According to MACE-MPA-0 (machine-learned potential), Zn2CdMgO4 in #160 has a mean atomic volume of 13.4 Å³ per atom.

According to PBEsol, B2 TiAl in Pm-3m (remark: doubtful: the cell is unstable against strain in DFT) has a stiffness matrix element C11 of 84.93 GPa, a stiffness matrix element C12 of 135.8 GPa and a stiffness matrix element C44 of 74.80 GPa.

At the HSE06 level, Sn7Au2Ca in #139 (+0.75% strain applied along the [001] axis) shows a DOS near EF (about ±0.2 eV) of 0.403 states/eV per atom.

At the PBEsol level, CsCN5O2 in Cc shows a mean atomic volume of 16.9 Å³ per atom.

At the HSE06 level, GaBa2O3Br in #129 (at the lattice parameters of Ba2InO3Br) shows a calculated minimum vertical band gap of 2.908 eV.

At the PBEsol level, AlRbP in #12 (+1.6% strain applied along the [010] axis) shows a calculated minimum vertical band gap of 0.970 eV.

According to PBEsol, CuAu2Sc3 in #164 has a wavenumber of the lowest-lying optical phonon at the Brillouin zone centre (negative if imaginary) of 29.56 1/cm.

According to LDA, Ir2FeHf3 in #123 (+2.4% isotropic strain within the (001) plane) has a spin polarisation in the vicinity of the Fermi level of 26.37 % and a maximum local spin moment of 0.882 μB.

According to r²SCAN+rVV10, Cu2CrSe4 in I-42m (-1% uniaxial strain along [001]) has a calculated energy gap of 0.20 eV.

At the HSE06+D3 level, BiSnSe3 in #148 shows a mean atomic volume of 29.8 Å³ per atom.

At the r2SCAN level, RuIn2 in P4/mmm shows a calculated energy gap of 0.00 eV.

At the r2SCAN level, CuCo7Ta3Nb in #156 shows a calculated energy gap of 0.00 eV.

At the N12 level, SnCoLaN in #129 shows a calculated energy gap of 0.00 eV.

According to LDA, zinc-blende CdS in F-43m (+3% uniaxial strain along [110]) has a hole effective mass (harmonic mean over directions) of 0.254 m₀, an E_strain of 3.441 meV per atom and a stress along the uniaxial loading direction (positive for tension) of 1.554 GPa. In the lab, unstrained CdS (P63mc) shows a hole mass of 0.8 m_e (density-of-states).

At the PBEsol level, Mg2Sn3Se2Te3 in #71 (-0.75% isotropic strain within the (001) plane) shows a mean atomic volume of 27.0 Å³ per atom.

According to MACE-MPA-0 (machine-learned potential), NbPt8 in I4/mmm has a ΔEf of -0.38 eV/atom.

According to PBEsol, Lu2ZnGe2 in Immm (on the lattice of Lu2ZnSi2) has a K0 of 113 GPa.

At the HSE06+D3(BJ) level, C2H6S2 in #19 shows a calculated minimum vertical band gap of 5.419 eV and a hole effective mass (harmonic mean over directions) of 3.661 m₀.

At the PBEsol level, GaZn4Y in #65 shows a K0 of 88 GPa.

According to PBEsol, W in Pm-3n (-1.5% uniaxial strain along [110]) has an E_strain of 3.984 meV per atom and a stress along the uniaxial loading direction (positive for tension) of -5.189 GPa.

According to r²SCAN-L, Li2TiBr6 in P-31m (remark: doubtful: it includes the strain energy of another functional's geometry) has a ΔEf of -1.59 eV/atom.

At the HSE06 level, AgRbBr3 in #87 (uniaxial ε_[100] = +3%, ε⊥ = 0) shows a DOS near EF (about ±0.2 eV) of 0.160 states/eV per atom.

According to GW (G₀W₀@HSE06), B6P3AsSb2 in #156 has a calculated minimum vertical band gap of 2.133 eV.

According to HSE06, Hg2Mg2SeTe3 in #156 has a calculated minimum vertical band gap of 0.576 eV.

At the SCAN+rVV10 level, ordered Sn0.5Si2.5C in #25 shows a reflectance at 589 nm of 58.44 %, a 589 nm refractive index of 3.653, an extinction coefficient k at 589 nm of 3.675, a 193 nm refractive index of 1.038 and an extinction coefficient k at 193 nm of 2.645.

At the r2SCAN level, K3TeO3F3 in #146 (+1.5% isotropic strain within the (0001) plane) shows a conduction-band effective mass of 0.76 m₀.

At the optB88-vdW level, Ge5Te6 in #166 (+2% isotropic strain within the (0001) plane) shows a DOS near EF (about ±0.4 eV) of 0.519 states/eV per atom.

At the HSE06 level, NiInLi2F8 in #65 shows a mean atomic volume of 11.3 Å³ per atom.

At the PBEsol level, Pd7Al3 in C2/m shows a K0 of 183 GPa.

At the SevenNet-0 (machine-learned potential) level, ordered Ta0.5Nb0.5S2 in #7 (remark: doubtful: it includes the strain energy of another functional's geometry) shows a ΔE relative to the Pm configuration of -2.896 meV per atom.

According to HSE06, Al3Ni2Nb in #123 has a mean atomic volume of 13.3 Å³ per atom.

At the PBEsol level, Y5Nb2O12 in C2/m shows a DOS near EF (about ±0.4 eV) of 0.076 states/eV per atom.